Simulation summary

Ca2PtPd3Ga4 (No. 21) | r2SCAN | mean density of states in a window of roughly ±0.4 eV centred on E_F 0.427 states/eV per atom
Li4ZnN2 (No. 166) | PET-OMAD-S+D3(BJ) (machine-learned potential) | compression modulus 78 GPa